Computed values

HSE06 on r²SCAN geometries gives an H atom (of a hydroxyl; nearest O at 0.968 and 2.21 Å; its O has Ga at 1.91 Å (which has 5 O), Ga at 1.98 Å (6 O)) at interstitial H (charge -1; as a hydroxyl; nearest metals Ga at 2.4 Å, Ga at 2.6 Å, Ga at 2.8 Å, Ga at 2.8 Å and Ga at 2.9 Å) in amorphous Ga2O3 (remark: such values missed their lab check, which had only other elements; a learned potential made the glass; metals trap two of the electrons) a ²H quadrupole coupling constant C_Q of 0.288 MHz and an asymmetry parameter η of the electric field gradient tensor of 0.04.

DFT-r2SCAN gives an H atom (neighbours Ga at 1.64 Å (which has 5 O), Ga at 1.71 Å (4 O); nearest O at 2.25 and 2.38 Å) at interstitial H (charge -1; as H on metal; nearest metals Ga at 1.6 Å, Ga at 1.7 Å, Ga at 2.8 Å, Ga at 3.0 Å and Ga at 3.1 Å) in amorphous gallium-zinc oxide (5:1 Ga:Zn) (remark: such values missed their lab check, which had only other elements; a learned potential made the glass; usually not the lowest form at this charge) a ²H quadrupole coupling constant C_Q of 0.095 MHz and an asymmetry parameter η of the electric field gradient tensor of 0.10.